First-principles data

We ran r²SCAN on an O atom (bonded to 1 In, 1 Ga and 2 Zn; 3.17 Å from the defect) at an O vacancy holding two H (charge 0; as two H on metals; the missing O was bonded to 1 Ga and 3 Zn; nearest metals Zn at 2.0 Å, Zn at 2.1 Å, Ga at 2.6 Å, Zn at 2.8 Å and Zn at 3.3 Å) in a-InGaZnO (In:Ga:Zn = 1:3:6) (remark: not checked against measurements; a learned potential made the glass; with the core hole its sign may differ) and found that its initial-state O 1s binding-energy shift (relative to its element's mean in the defect-free film) is 0.14 eV and its initial-state O 1s binding-energy shift (relative to the same atom without the defect) is 0.19 eV.
When an O atom (bonded to 1 In and 3 Zn; 3.97 Å from the defect) at interstitial H (charge -1; as H on metal; nearest metals In at 1.8 Å, In at 1.9 Å, Zn at 2.2 Å, Zn at 2.9 Å and Zn at 3.2 Å) in amorphous In-Ga-Zn oxide (In:Ga:Zn = 1:1:2) is calculated with r²SCAN (remark: not checked against measurements; a learned potential made the glass; usually not the lowest form at this charge; includes a lasting rearrangement of the glass; without the cell's charged background, about 0.2 eV higher per unit of positive charge; with the core hole its sign may differ), the initial-state O 1s binding-energy shift (relative to its element's mean in the defect-free film) is -0.11 eV and the initial-state O 1s binding-energy shift (relative to the same atom without the defect) is 0.04 eV.
We ran r²SCAN on an O atom (bonded to 1 Ga and 3 Zn; 3.22 Å from the defect) at interstitial H (charge +1; as a hydroxyl; nearest metals Zn at 2.4 Å, Zn at 2.5 Å, Zn at 2.5 Å, Zn at 2.6 Å and Zn at 2.6 Å) in amorphous Ga-Zn-O with Ga:Zn = 1:5 (remark: not checked against measurements; a learned potential made the glass; without the cell's charged background, about 0.2 eV higher per unit of positive charge; with the core hole its sign may differ) and found that its initial-state O 1s binding-energy shift (relative to its element's mean in the defect-free film) is 0.23 eV and its initial-state O 1s binding-energy shift (relative to the same atom without the defect) is -0.01 eV.
When an O atom (bonded to 2 Ga and 2 Zn; 2.62 Å from the defect) at an O vacancy holding one H (charge +1; as H on metal; the missing O was bonded to 2 Ga and 1 Zn; nearest metals Ga at 1.9 Å, Zn at 1.9 Å, Ga at 2.4 Å, Ga at 2.4 Å and Ga at 3.4 Å) in a-InGaZnO (In:Ga:Zn = 2:1:1) is calculated with r²SCAN (remark: not checked against measurements; a learned potential made the glass; without the cell's charged background, about 0.2 eV higher per unit of positive charge; with the core hole its sign may differ), the initial-state O 1s binding-energy shift (relative to its element's mean in the defect-free film) is 0.48 eV and the initial-state O 1s binding-energy shift (relative to the same atom without the defect) is 0.07 eV.
We ran r²SCAN on an O atom (bonded to 2 In and 1 Zn; 3.99 Å from the defect) at an O vacancy (charge +2; the missing O was bonded to 3 In and 1 Zn; nearest metals In at 2.2 Å, In at 2.4 Å, Zn at 2.5 Å, In at 2.5 Å and Zn at 3.1 Å) in InGaZnO4 in the amorphous phase (remark: not checked against measurements; a learned potential made the glass; without the cell's charged background, about 0.2 eV higher per unit of positive charge; with the core hole its sign may differ) and found that its initial-state O 1s binding-energy shift (relative to its element's mean in the defect-free film) is -0.45 eV and its initial-state O 1s binding-energy shift (relative to the same atom without the defect) is 0.17 eV.
We ran r²SCAN on an O atom (bonded to 4 In; 3.58 Å from the defect) at interstitial H (charge +1; as a hydroxyl; nearest metals In at 2.4 Å, Ga at 2.6 Å, In at 2.7 Å, In at 2.9 Å and Ga at 3.2 Å) in amorphous In-Ga-O with In:Ga = 3:1 (remark: not checked against measurements; a learned potential made the glass; without the cell's charged background, about 0.2 eV higher per unit of positive charge; with the core hole its sign may differ) and found that its initial-state O 1s binding-energy shift (relative to its element's mean in the defect-free film) is 0.00 eV and its initial-state O 1s binding-energy shift (relative to the same atom without the defect) is 0.05 eV.
When an O atom (bonded to 3 Ga and 1 Zn; 3.53 Å from the defect) at interstitial H (charge -1; as a hydroxyl; nearest metals Zn at 2.6 Å, Ga at 2.6 Å, Ga at 2.7 Å, In at 3.3 Å and In at 3.3 Å) in a-InGaZnO (In:Ga:Zn = 1:3:2) is calculated with r²SCAN (remark: not checked against measurements; a learned potential made the glass; metals trap two of the electrons, and in HSE06 such forms are almost never as stable as charge +1; without the cell's charged background, about 0.2 eV higher per unit of positive charge; with the core hole its sign may differ), the initial-state O 1s binding-energy shift (relative to its element's mean in the defect-free film) is 0.46 eV and the initial-state O 1s binding-energy shift (relative to the same atom without the defect) is -0.33 eV.
We ran r²SCAN on an O atom (bonded to 1 In, 1 Ga and 1 Zn; 3.68 Å from the defect) at an O vacancy holding one H (charge +1; as H on metal; the missing O was bonded to 2 In and 1 Ga; nearest metals Ga at 1.6 Å, In at 2.1 Å, In at 2.9 Å, In at 3.1 Å and Ga at 3.2 Å) in a-InGaZnO (In:Ga:Zn = 4:2:3) (remark: not checked against measurements; a learned potential made the glass; without the cell's charged background, about 0.2 eV higher per unit of positive charge; with the core hole its sign may differ) and found that its initial-state O 1s binding-energy shift (relative to its element's mean in the defect-free film) is -0.48 eV and its initial-state O 1s binding-energy shift (relative to the same atom without the defect) is -0.18 eV.
When an O atom (bonded to 4 In; 3.50 Å from the defect) at interstitial H (charge +1; as a hydroxyl; nearest metals In at 2.6 Å, In at 2.7 Å, In at 2.8 Å, In at 2.9 Å and In at 3.1 Å) in In2O3 in the amorphous phase is calculated with r²SCAN (remark: not checked against measurements; a learned potential made the glass; without the cell's charged background, about 0.2 eV higher per unit of positive charge; with the core hole its sign may differ), the initial-state O 1s binding-energy shift (relative to its element's mean in the defect-free film) is -0.02 eV and the initial-state O 1s binding-energy shift (relative to the same atom without the defect) is 0.07 eV.
We ran r²SCAN on an O atom (bonded to 2 In and 2 Zn; 2.52 Å from the defect) at an O vacancy (charge 0; the missing O was bonded to 2 In and 2 Zn; nearest metals In at 1.6 Å, Zn at 1.8 Å, Zn at 2.1 Å, In at 2.3 Å and Ga at 3.7 Å) in a-InGaZnO (In:Ga:Zn = 5:1:6) (remark: not checked against measurements; a learned potential made the glass; with the core hole its sign may differ) and found that its initial-state O 1s binding-energy shift (relative to its element's mean in the defect-free film) is 0.14 eV and its initial-state O 1s binding-energy shift (relative to the same atom without the defect) is 0.26 eV.
When an O atom (bonded to 3 In; 3.86 Å from the defect) at an O vacancy holding one H (charge +1; as H on metal; the missing O was bonded to 3 In and 1 Zn; nearest metals In at 2.0 Å, In at 2.4 Å, In at 2.5 Å, Zn at 2.9 Å and In at 3.4 Å) in a-InGaZnO (In:Ga:Zn = 5:1:3) is calculated with r²SCAN (remark: not checked against measurements; a learned potential made the glass; the structure isn't a minimum in HSE06; without the cell's charged background, about 0.2 eV higher per unit of positive charge; with the core hole its sign may differ), the initial-state O 1s binding-energy shift (relative to its element's mean in the defect-free film) is -0.26 eV and the initial-state O 1s binding-energy shift (relative to the same atom without the defect) is -0.10 eV.
When an O atom (bonded to 2 Ga and 1 Zn; 2.32 Å from the defect) at an O vacancy (charge +2; the missing O was bonded to 2 Ga and 1 Zn; nearest metals Ga at 1.9 Å, Ga at 2.0 Å, Zn at 2.2 Å, Zn at 3.1 Å and Ga at 3.2 Å) in amorphous Ga-Zn oxide (Ga:Zn = 1:1) is calculated with r²SCAN (remark: not checked against measurements; a learned potential made the glass; without the cell's charged background, about 0.2 eV higher per unit of positive charge; with the core hole its sign may differ), the initial-state O 1s binding-energy shift (relative to its element's mean in the defect-free film) is 0.18 eV and the initial-state O 1s binding-energy shift (relative to the same atom without the defect) is 0.18 eV.